Calculated properties

GdO₂ (space group Fm-3m, cubic) by HSE06 => calculated energy band gap 0.00 eV